{"compound": "orthorhombic titanium orthosilicate (TiSiO4)", "space_group": "Cmmm, orthorhombic", "method": "DFT-PBEsol", "heat of formation [eV per atom]": -2.92}